At the DFT-r2SCAN level, Zn4PS2Br [Pmn2_1, No. 31] shows a calculated band gap of 2.28 eV.
At the r²SCAN+rVV10 level, Cd2P2Se6 [C2/c] shows a density of 4.85 g/cm³ and a cohesive energy of 2.95 eV/atom. As measured, Cd2P2Se6 (rhombohedral, R-3) has a density of 5.12 g/cm³ (experimental density).
At the DFT-r2SCAN level, Zr21Sc15B4C36 [Cm, No. 8] shows a bulk modulus of 186 GPa.
At the RPBE level, the (001) surface of Rb3Cr7O12 [C2/m] shows an adsorption energy of H by RPBE of -0.01 eV.
According to DFT-r2SCAN, Zr4LaBa3Sb4 [P4/nmm, No. 129] has a shear modulus of 16 GPa and a Young's modulus of 39 GPa.
At the DFT-r2SCAN level, CuTbBaTeS2 [Pnma, No. 62] shows a shear modulus of 33 GPa and a Young's modulus of 83 GPa.
According to DFT-r2SCAN, TlLa2 [P-6m2, No. 187] has a largest atomic moment of 0.34 μB, a magnetisation of 0.00 T, a size of the spin polarisation at Fermi level of 0.00 % and a lead of parallel spins over the best other order of -18 meV per magnetic atom.
At the DFT-r2SCAN level, GaInIrNiAc [P4/nmm, No. 129] shows a net moment of 0.00 μB/atom.